Calculated properties

Zn2PtLa8 (C2/m); DFT (r2SCAN); V_zz(Zn) -2.78 ×10²¹ V/m²; quadrupole asymmetry parameter for zinc 0.26; abs(C_Q) for Zn 8.20 MHz; highest nuclear quadrupole resonance frequency of zinc 2.43 MHz